Simulation summary

rVV10 run on AsSeCl (#12), neutral Se vacancy, 36-atom host supercell, chemical potentials taken from the elemental phases finished: formation enthalpy = 1.20 eV
MS-PBEl run on Y6Al2N (yttrium aluminum nitride) (#225), neutral N vacancy, 36-atom host supercell, chemical potentials taken from the elemental phases (remark: doubtful: it includes the strain energy of another functional's geometry) finished: formation enthalpy = 3.87 eV
GAM run on Mg2Au4AgZn (P4/mmm), neutral Au-on-Ag antisite, 32-atom cell, from the pure elements (remark: doubtful: it includes the strain energy of another functional's geometry) finished: formation enthalpy = -0.03 eV
SevenNet-0 (machine-learned potential) run on Ni9AlGe2 (P4/mmm), neutral Al vacancy, 48-atom cell, from the pure elements finished: formation enthalpy = 3.15 eV